{"formula": "net deposition reaction MoCl₄ (g) + 2⁄3 (CH₃)₂NNH₂ (g) -> Mo (s) + 4⁄3 HCN (g) + 4 HCl (g)", "xc": "RPBE//rev-vdW-DF2", "remark": "this method missed its lab check, putting depositions too far uphill", "reaction energy from total electronic energies [eV]": 2.35, "Gibbs reaction energy at 200 °C, all gases at 1 bar each [eV]": -0.49, "Gibbs reaction energy at 300 °C, all gases at 1 bar each [eV]": -0.98, "Gibbs reaction energy at 400 °C, all gases at 1 bar each [eV]": -1.47}
{"formula": "reaction RuCl2(CO)3(g) + 3 N2O(g) → Ru(s) + 3 CO2(g) + Cl2(g) + 3 N2(g)", "xc": "rev-vdW-DF2", "remark": "this method missed its lab check, putting depositions too far uphill", "reaction energy from total electronic energies [eV]": -6.46, "Gibbs reaction energy at 200 °C, all gases at 1 bar each [eV]": -8.32, "Gibbs reaction energy at 300 °C, all gases at 1 bar each [eV]": -8.68, "Gibbs reaction energy at 400 °C, all gases at 1 bar each [eV]": -9.04}